Calculated properties

[r2SCAN] ZrPt3Al2 (space group P63/mmc), (10-14) surface plane, Al termination above Pt: surface formation energy = 1.83 J/m^2
[r2SCAN+rVV10 with HSE06 band edges] Sc2GeSe4 (space group Fd-3m), antisite Ge on the Se sublattice: E(0/+1) - E_VBM = 0.08 eV, E_CBM - E(0/+1) = 1.17 eV, E(-1/0) - E_VBM = 0.51 eV, E_CBM - E(-1/0) = 0.74 eV, E(-2/-1) - E_VBM = 0.66 eV, E_CBM - E(-2/-1) = 0.59 eV
[r2SCAN] barium zirconium borate (space group R-3c), (0001) surface plane, a half layer of Ba termination above BO3, from the bulk band edges: electron affinity χ = -0.46 eV
[r2SCAN with HSE06 band edges] Y3ScO6 (space group Cmc21) (remark: only lower bounds): p-type pinning level above the valence band edge = 0.95 eV, n-type doping limit below the CBM = -0.09 eV
[HSE06] Al4GeO8 (space group C2/m), Ge self-interstitial (remark: further charges may be stable): E(+2/+4) - E_VBM = 1.47 eV, E_CBM - E(+2/+4) = 4.48 eV, E(0/+2) - E_VBM = 3.90 eV, E_CBM - E(0/+2) = 2.05 eV
[r2SCAN with HSE06 band edges] tantalum oxyphosphate (space group Pnma), O monovacancy, site 4a: 0 0 0 (remark: further charges may be stable; By its imaginary polar vibration the perfect crystal would distort at 0 K, and these numbers are for the undistorted form): E(+1/+2) - E_VBM = 3.54 eV, E_CBM - E(+1/+2) = 1.02 eV
[r2SCAN] alpha-Al2O3 (space group R-3c), C on Al's site next to La on Al's site (remark: C_Al–La_Al(-3) has rearranged away from the named sites): E(-3/-2) - E_VBM = 5.60 eV
[HSE06] Na2O2·8H2O (space group C2/c), (001) surface plane, OH (out of O2H3) termination above O2H3, from the bulk band edges: E_vac − E_VBM = 5.87 eV
[HSE06] silicon, V(Si)-mediated Ge(Si) diffusion, neutral (remark: this method missed its lab check): barrier to long-range migration in 3D = 0.63 eV
[r2SCAN] ScPtSi (space group Pnma), (100) surface plane, a half layer of Sc termination above PtSi: surface formation energy = 1.77 J/m^2
[r2SCAN with HSE06 band edges] Nb2Pd3Se8 (space group Pbam), F replacing Se, 4h site at (0.07, 0.38, 0.5): ZPL energy for hole capture by the 0 charge state = 0.67 eV, Franck–Condon relaxation energy on hole trapping by the 0 charge state = 0.12 eV, average phonon energy for hole capture in charge state 0 = 22 meV, HR factor S, lower limit (h⁺ capture, charge state 0) = 5.5, classical nonradiative hole-trapping barrier (defect charge 0 before capture) = 0.60 eV, PL peak position for radiative hole capture by the 0 charge state = 0.54 eV
[r2SCAN with HSE06 band edges] Ag6SiO4(SeO4) (space group I41/amd), Pr replacing Ag, 8e (0, 0.25, 0.11), μi from equilibrium with the host's decomposition phases (remark: further charges may be stable): E_form (EF at midgap) = 2.71 eV